According to CHGNet 0.3.0 (machine-learned potential), Ti2AlN (space group P6_3/mmc) (under biaxial strain of +1% in the (0001) plane) has a volume of 13.4 Å³/atom.